First-principles data

NbBO4 [I41/amd] by the Bethe-Salpeter equation (on r2SCAN's bands) => BSE-calculated electron–hole binding energy of the lowest-lying spin-singlet exciton 0.528 eV, exciton singlet–triplet splitting 94.5 meV, oscillator strength of the first bright exciton along its strongest polarization direction 1.0 per nm³, total oscillator strength per unit volume of the lowest-energy bright exciton 0.33 per nm³, energy of the first non-dark singlet exciton relative to the lowest singlet 0.000 meV, energy of the first bright exciton relative to the lowest singlet exciton 0.000 meV
BeSnSb2 [I-42d], temperature: 900, bands: hse06, carriers: holes, doping: 19 by perturbation theory (r2SCAN) => high-frequency dielectric constant ε∞ used in the AMSET calculation 14.0
Th2IrBr2 [R-3m] by rev-vdW-DF2 => mean atomic volume 30 Å³/atom
Mn2Ni [I4/mmm] by r2SCAN => mean atomic volume 13 Å³/atom
Co3Pd4 [R-3m] by PBEsol (remark: the magnetic order is undecided) => maximum local moment m_max 1.88 Bohr magnetons, magnetization 0.80 T, modulus of the electron spin polarization P(EF) 38 %, energy by which FM order is favored over the best competing order 1 meV per magnetic atom
Hf6Cu7Zn16 [Fm-3m] by r2SCAN => density 10.05 g/cm3, energy relative to the most stable decomposition products -18 meV per atom, E_coh 3.32 eV atom⁻¹, Fermi-level density of states 0.46 per eV per atom
BaY2Te4 [Pnma] by r2SCAN+rVV10 => net magnetic moment μ 0.0 Bohr magnetons per atom
Ba3Sb2O [Pbam] by r2SCAN with the gap of HSE06, with independent particles => film extinction coefficient at 532 nm 0.35, index of refraction of the film at 532 nm 3.16
Gd2MoO6 [P212121] by r2SCAN => density 6.98 g/cm3, energy relative to the most stable decomposition products 36 meV per atom, E_coh 6.52 eV atom⁻¹
Ho3Tm2S6 [C2/m] by r2SCAN (remark: 4f moments left out) => net magnetic moment μ 0.0 Bohr magnetons per atom
Mg4Te3S [Pmm2] by r2SCAN => r2SCAN-BTE κl ∥ a at 300 K 10.22 W/mK, lattice contribution to the thermal conductivity along b at 300 K (Boltzmann transport, r2SCAN meta-GGA) 7.82 W/mK, lattice thermal conductivity κL in the c direction at 300 K from the phonon BTE with the r2SCAN functional 7.62 W/mK, Λ50 at 300 K (phonon BTE, r2SCAN) 102.1 nm, mean κ_lat at 300 K with no phonon–isotope scattering (r2SCAN phonon BTE) 8.97 W/mK, 4-phonon to total scattering rate ratio for heat-carrying modes (phonon BTE, r2SCAN, 300 K) 12.9 %
Ga2SbP [R3m] by r2SCAN => Λ50 at 300 K (phonon BTE, r2SCAN) 204.1 nm, 4-phonon to total scattering rate ratio for heat-carrying modes (phonon BTE, r2SCAN, 300 K) 11.4 %, r2SCAN gain in phonon thermal conductivity at 300 K with all elements monoisotopic 2.82 %